{"formula": "trigonal Ta2NbWCo8", "sg": "P3m1, No. 156", "case": "neutral W_{Ta} defect (next to 12 Co, 3 Ta and 1 W), pure-element reservoirs, 36-atom supercell", "xc": "DFT (r2SCAN)", "E_f [eV]": 0.4}
{"formula": "KNaHgTe2", "sg": "I-4m2", "case": "neutral Te-on-Hg antisite, 25-atom cell, from the pure elements", "xc": "r2SCAN+D4", "E_f [eV]": 1.0}
{"formula": "tetragonal Mn3Ge", "sg": "I4/mmm, No. 139", "case": "neutral Mn_{Ge} defect, 32-atom host supercell, Mn-rich regime", "xc": "PET-OMat-S (machine-learned potential)", "E_f [eV]": 0.1}
{"formula": "Sr4N2HBr", "sg": "R-3m", "case": "neutral Sr vacancy (3-fold site), 32-atom cell, from the pure elements", "xc": "hybrid DFT (HSE06)", "remark": "doubtful: it includes the strain energy of another functional's geometry", "E_f [eV]": 4.3}
{"formula": "beta-RbSiH3", "case": "neutral Vac_{H} defect (site 2 of 2), pure-element reservoirs, 30-atom supercell", "xc": "hybrid DFT (HSE06)", "remark": "doubtful: it includes the strain energy of another functional's geometry", "E_f [eV]": 1.1}
{"formula": "cubic ZrRh2Cu", "sg": "Fm-3m, No. 225", "case": "neutral Vac_{Cu} defect, pure-element reservoirs, 32-atom supercell", "xc": "hybrid DFT (HSE06)", "remark": "doubtful: it includes the strain energy of another functional's geometry", "E_f [eV]": 1.7}
{"formula": "orthorhombic CuGaSiO4", "sg": "I212121, No. 24", "case": "neutral Vac_{O} defect (next to 1 Ga and 1 Si), pure-element reservoirs, 28-atom supercell", "xc": "SevenNet-0 (machine-learned potential)", "remark": "doubtful: it relaxed to a cell whose proportions differ from the given one's by over 8%", "E_f [eV]": 3.9}
{"formula": "hexagonal FrZnAs", "sg": "P63/mmc, No. 194", "case": "neutral As_{Zn} defect, pure-element reservoirs, 24-atom supercell", "xc": "DFT (PBEsol)", "E_f [eV]": 0.9}
{"formula": "rhombohedral Cd4HgZnTe6", "sg": "R3, No. 146", "case": "neutral Te_{i} defect, pure-element reservoirs, 24-atom supercell", "xc": "DFT-LDA", "remark": "doubtful: it includes the strain energy of another functional's geometry", "E_f [eV]": 1.3}
{"formula": "orthorhombic Hf2Zn3Ga", "sg": "Pmm2, No. 25", "case": "neutral Vac_{Hf} defect (next to 2 Ga, 2 Hf and 10 Zn), pure-element reservoirs, 36-atom supercell", "xc": "DFT (r2SCAN)", "E_f [eV]": 2.6}
{"formula": "cubic HfRuRhIn", "sg": "F-43m, No. 216", "case": "neutral Vac_{Hf} defect, pure-element reservoirs, 32-atom supercell", "xc": "PET-OMAD-S (machine-learned potential)", "E_f [eV]": 4.3}
{"formula": "SrLa2AlO", "sg": "P4/mmm", "case": "neutral La vacancy, 30-atom cell, from the pure elements", "xc": "MS-B86bl", "remark": "doubtful: it includes the strain energy of another functional's geometry", "E_f [eV]": 0.8}
{"formula": "orthorhombic CdO", "sg": "Pmmn, No. 59", "case": "neutral Vac_{O} defect (site 1 of 2), 24-atom host supercell, Cd-rich regime", "xc": "revTPSS", "remark": "doubtful: it includes the strain energy of another functional's geometry", "E_f [eV]": 0.3}
{"formula": "trigonal HfV8Mo3", "sg": "P3m1, No. 156", "case": "neutral Va_{Mo} defect (next to 4 Mo and 12 V), pure-element reservoirs, 36-atom supercell", "xc": "hybrid DFT (HSE06)", "remark": "doubtful: it includes the strain energy of another functional's geometry", "E_f [eV]": 6.2}
{"formula": "tetragonal Y2PdGa7", "sg": "P4mm, No. 99", "case": "neutral Vac_{Ga} defect (site 1 of 5), pure-element reservoirs, 30-atom supercell", "xc": "DFT (PBEsol)", "E_f [eV]": 0.9}
{"formula": "Ba2Pd3AuSn4", "sg": "P-4m2", "case": "neutral Sn vacancy (site 1 of 3), 30-atom cell, from the pure elements", "xc": "DFT (r2SCAN)", "E_f [eV]": 1.8}